First-principles data

tetragonal In5MgSc4 (P4/mmm, no. 123) / DFT-r2SCAN / states at the Fermi level per eV per atom of its element (Sc 3d): 0.91 / states at the Fermi level per eV per atom of its element (In 5s): 0.046 / states at the Fermi level per eV per atom of its element (In 5p): 0.33
orthorhombic K2SmMoO8P (Ibca, no. 73) / DFT-r2SCAN (remark: 4f levels left out) / energy above hull: 0.0 meV/atom / density: 3.76 g/cm³
triclinic VCrO3 (P1, no. 1) / r2SCAN+U shifted to the HSE06 gap / refractive index at 589 nm (at 33° from b): 2.43 / refractive index at 589 nm (at 46° from c): 2.50 / refractive index at 589 nm (at 22° from a): 2.53
orthorhombic Al2CuIr (Cmme, no. 67) / DFT-r2SCAN / permittivity at 633 nm (ε1): 17 / permittivity at 633 nm (ε2): 27
rhombohedral Co2FeHf4 (R-3m, no. 166) / DFT-r2SCAN / resistivity times mean free path along worst axis: 21.0 ×10⁻¹⁶ Ω m²
tetragonal Ti2Sc2Sb2N (I4/mmm, no. 139) / DFT-r2SCAN / shear modulus: 53.6 GPa / Young's modulus: 137 GPa / Poisson ratio: 0.28 / density: 5.73 g/cm³ / hydrostatic bulk modulus: 101 GPa / universal anisotropy index: 0.51
tetragonal In2Au2PdNiZr2 (P-4m2, no. 115) / DFT-r2SCAN / interband ε2 (3 eV): 15 / interband ε2 (5 eV): 11
cubic InAgPdY (F-43m, no. 216) / DFT-r2SCAN / reflectance (450 nm): 27 % / reflectance (550 nm): 56 % / reflectance (633 nm): 66 % / reflectance (650 nm): 68 %